First-principles data

monoclinic hafnium zirconium bromide HfZrBr8 [#3] / r2SCAN+D3(BJ) / energy of mixing from ZrBr4 and HfBr4 in the P2/c structure -0.087 meV/atom